We ran r²SCAN+rVV10 on anti-PbCl2-type Cs2Se and found that its phonon contribution to the Helmholtz free energy (T = 50 K) is 9 meV/atom, its phonon contribution to the Helmholtz free energy (T = 100 K) is -4 meV/atom, its phonon contribution to the Helmholtz free energy (T = 200 K) is -45 meV/atom, its phonon contribution to the Helmholtz free energy (T = 298 K) is -98 meV/atom, its phonon contribution to the Helmholtz free energy (T = 600 K) is -306 meV/atom and its phonon contribution to the Helmholtz free energy (T = 1000 K) is -642 meV/atom.
When CeB4O8H2Cl [Cc, No. 9] is calculated with r²SCAN+U, the phonon contribution to the Helmholtz free energy (T = 50 K) is 136 meV/atom, the phonon contribution to the Helmholtz free energy (T = 100 K) is 135 meV/atom, the phonon contribution to the Helmholtz free energy (T = 200 K) is 130 meV/atom, the phonon contribution to the Helmholtz free energy (T = 298 K) is 119 meV/atom, the phonon contribution to the Helmholtz free energy (T = 600 K) is 60 meV/atom and the phonon contribution to the Helmholtz free energy (T = 1000 K) is -65 meV/atom.
When Al2BaS4 [Cccm, No. 66] is calculated with r²SCAN+rVV10, the phonon contribution to the Helmholtz free energy (T = 50 K) is 46 meV/atom, the phonon contribution to the Helmholtz free energy (T = 100 K) is 43 meV/atom, the phonon contribution to the Helmholtz free energy (T = 200 K) is 28 meV/atom, the phonon contribution to the Helmholtz free energy (T = 298 K) is 3 meV/atom, the phonon contribution to the Helmholtz free energy (T = 600 K) is -111 meV/atom and the phonon contribution to the Helmholtz free energy (T = 1000 K) is -320 meV/atom.
We ran r²SCAN on zinc-blende BePo and found that its phonon contribution to the Helmholtz free energy (T = 50 K) is 45 meV/atom, its phonon contribution to the Helmholtz free energy (T = 100 K) is 40 meV/atom, its phonon contribution to the Helmholtz free energy (T = 200 K) is 21 meV/atom, its phonon contribution to the Helmholtz free energy (T = 298 K) is -6 meV/atom, its phonon contribution to the Helmholtz free energy (T = 600 K) is -131 meV/atom and its phonon contribution to the Helmholtz free energy (T = 1000 K) is -354 meV/atom.
When C4H4O4 [Pc, No. 7] is calculated with r²SCAN+rVV10, the phonon contribution to the Helmholtz free energy (T = 50 K) is 190 meV/atom, the phonon contribution to the Helmholtz free energy (T = 100 K) is 188 meV/atom, the phonon contribution to the Helmholtz free energy (T = 200 K) is 182 meV/atom, the phonon contribution to the Helmholtz free energy (T = 298 K) is 171 meV/atom, the phonon contribution to the Helmholtz free energy (T = 600 K) is 119 meV/atom and the phonon contribution to the Helmholtz free energy (T = 1000 K) is 12 meV/atom.
We ran r²SCAN+rVV10 on orthorhombic WTe2 and found that its phonon contribution to the Helmholtz free energy (T = 50 K) is 25 meV/atom, its phonon contribution to the Helmholtz free energy (T = 100 K) is 20 meV/atom, its phonon contribution to the Helmholtz free energy (T = 200 K) is -3 meV/atom, its phonon contribution to the Helmholtz free energy (T = 298 K) is -37 meV/atom, its phonon contribution to the Helmholtz free energy (T = 600 K) is -185 meV/atom and its phonon contribution to the Helmholtz free energy (T = 1000 K) is -441 meV/atom.
We ran r²SCAN+rVV10 on CdAg2P2S6 [C2/c, No. 15] and found that its phonon contribution to the Helmholtz free energy (T = 50 K) is 42 meV/atom, its phonon contribution to the Helmholtz free energy (T = 100 K) is 38 meV/atom, its phonon contribution to the Helmholtz free energy (T = 200 K) is 19 meV/atom, its phonon contribution to the Helmholtz free energy (T = 298 K) is -9 meV/atom, its phonon contribution to the Helmholtz free energy (T = 600 K) is -136 meV/atom and its phonon contribution to the Helmholtz free energy (T = 1000 K) is -362 meV/atom.
We ran r²SCAN+rVV10 on Ba4Te3Se [Pmmm] and found that its phonon contribution to the Helmholtz free energy (T = 50 K) is 14 meV/atom, its phonon contribution to the Helmholtz free energy (T = 100 K) is 5 meV/atom, its phonon contribution to the Helmholtz free energy (T = 200 K) is -28 meV/atom, its phonon contribution to the Helmholtz free energy (T = 298 K) is -73 meV/atom, its phonon contribution to the Helmholtz free energy (T = 600 K) is -256 meV/atom and its phonon contribution to the Helmholtz free energy (T = 1000 K) is -558 meV/atom.
When VCr2C [Cmcm] is calculated with r²SCAN, the phonon contribution to the Helmholtz free energy (T = 50 K) is 62 meV/atom, the phonon contribution to the Helmholtz free energy (T = 100 K) is 61 meV/atom, the phonon contribution to the Helmholtz free energy (T = 200 K) is 53 meV/atom, the phonon contribution to the Helmholtz free energy (T = 298 K) is 38 meV/atom, the phonon contribution to the Helmholtz free energy (T = 600 K) is -46 meV/atom and the phonon contribution to the Helmholtz free energy (T = 1000 K) is -213 meV/atom.
When HfMnO4 [P2/c, No. 13] is calculated with r²SCAN+U, the phonon contribution to the Helmholtz free energy (T = 50 K) is 74 meV/atom, the phonon contribution to the Helmholtz free energy (T = 100 K) is 73 meV/atom, the phonon contribution to the Helmholtz free energy (T = 200 K) is 66 meV/atom, the phonon contribution to the Helmholtz free energy (T = 298 K) is 51 meV/atom, the phonon contribution to the Helmholtz free energy (T = 600 K) is -26 meV/atom and the phonon contribution to the Helmholtz free energy (T = 1000 K) is -183 meV/atom.
We ran r²SCAN on CuMg2(PO4)2 [P-1] and found that its phonon contribution to the Helmholtz free energy (T = 50 K) is 91 meV/atom, its phonon contribution to the Helmholtz free energy (T = 100 K) is 90 meV/atom, its phonon contribution to the Helmholtz free energy (T = 200 K) is 84 meV/atom, its phonon contribution to the Helmholtz free energy (T = 298 K) is 72 meV/atom, its phonon contribution to the Helmholtz free energy (T = 600 K) is 3 meV/atom and its phonon contribution to the Helmholtz free energy (T = 1000 K) is -140 meV/atom.
We ran r²SCAN on AlBeNa3Si2O8 [P21212, No. 18] and found that its phonon contribution to the Helmholtz free energy (T = 50 K) is 87 meV/atom, its phonon contribution to the Helmholtz free energy (T = 100 K) is 85 meV/atom, its phonon contribution to the Helmholtz free energy (T = 200 K) is 78 meV/atom, its phonon contribution to the Helmholtz free energy (T = 298 K) is 65 meV/atom, its phonon contribution to the Helmholtz free energy (T = 600 K) is -8 meV/atom and its phonon contribution to the Helmholtz free energy (T = 1000 K) is -157 meV/atom.
When orthorhombic TiSm2O5 is calculated with r²SCAN, the phonon contribution to the Helmholtz free energy (T = 50 K) is 63 meV/atom, the phonon contribution to the Helmholtz free energy (T = 100 K) is 62 meV/atom, the phonon contribution to the Helmholtz free energy (T = 200 K) is 52 meV/atom, the phonon contribution to the Helmholtz free energy (T = 298 K) is 35 meV/atom, the phonon contribution to the Helmholtz free energy (T = 600 K) is -54 meV/atom and the phonon contribution to the Helmholtz free energy (T = 1000 K) is -228 meV/atom.
We ran r²SCAN+rVV10 on Al2CaBa2As4 [C2/m, No. 12] and found that its phonon contribution to the Helmholtz free energy (T = 50 K) is 30 meV/atom, its phonon contribution to the Helmholtz free energy (T = 100 K) is 25 meV/atom, its phonon contribution to the Helmholtz free energy (T = 200 K) is 4 meV/atom, its phonon contribution to the Helmholtz free energy (T = 298 K) is -28 meV/atom, its phonon contribution to the Helmholtz free energy (T = 600 K) is -169 meV/atom and its phonon contribution to the Helmholtz free energy (T = 1000 K) is -414 meV/atom.
We ran r²SCAN on MgBa4Si2N6 [Fddd, No. 70] and found that its phonon contribution to the Helmholtz free energy (T = 50 K) is 63 meV/atom, its phonon contribution to the Helmholtz free energy (T = 100 K) is 60 meV/atom, its phonon contribution to the Helmholtz free energy (T = 200 K) is 47 meV/atom, its phonon contribution to the Helmholtz free energy (T = 298 K) is 26 meV/atom, its phonon contribution to the Helmholtz free energy (T = 600 K) is -76 meV/atom and its phonon contribution to the Helmholtz free energy (T = 1000 K) is -265 meV/atom.
When SnS [P-1, No. 2] is calculated with r²SCAN+rVV10, the phonon contribution to the Helmholtz free energy (T = 50 K) is 25 meV/atom, the phonon contribution to the Helmholtz free energy (T = 100 K) is 19 meV/atom, the phonon contribution to the Helmholtz free energy (T = 200 K) is -5 meV/atom, the phonon contribution to the Helmholtz free energy (T = 298 K) is -41 meV/atom, the phonon contribution to the Helmholtz free energy (T = 600 K) is -194 meV/atom and the phonon contribution to the Helmholtz free energy (T = 1000 K) is -456 meV/atom.